First-principles data

| crystal | space group | case | theory | remark | highest optical phonon frequency at Γ [1/cm] |
|---|---|---|---|---|---|
| NiZnSn2 | P-3m1 | -3% biaxial strain in the (0001) plane | DFT (LDA) | without LO-TO splitting | 237 |
| Ga2TeSe | P63mc | +3% biaxial strain in the (0001) plane, other dimensions held | PET-MAD-S 1.6+D3(BJ) (machine-learned potential) | without LO-TO splitting | 286 |
| Sc2LuN3 | #71 | uniaxial [001] strain of +2.4%, laterally clamped | MACE-MPA-0 (machine-learned potential) | without LO-TO splitting | 527 |
| Tl2Al2SO3 | R-3m | - | SevenNet-0 (machine-learned potential) | without LO-TO splitting | 984 |
| Na3Li3P2 | P3m1 | - | DFT (PBE) | without LO-TO splitting | 348 |
| ordered In0.2Ga0.8Sb | #8 | - | SevenNet-l3i5 (machine-learned potential) | without LO-TO splitting | 181 |
| B1 titanium carbide | - | +1% biaxial strain parallel to (111) | GFN1-xTB (tight binding) | without LO-TO splitting | 367 |
| SrCaNF | #160 | - | SevenNet-0 (machine-learned potential) | without LO-TO splitting | 419 |
| fluorite-type cobalt disilicide | #225 | - | PET-OMat-S (machine-learned potential) | without LO-TO splitting | 342 |
| CsKF2 | P4/mmm | - | DFT (PBE) | without LO-TO splitting | 192 |
| NiPdCo2P2 | #189 | - | SevenNet-l3i5 (machine-learned potential) | without LO-TO splitting | 468 |
| tin monosulfide | #62 | under uniaxial strain of +1% in the [001] direction | SevenNet-l3i5 (machine-learned potential) | without LO-TO splitting | 264 |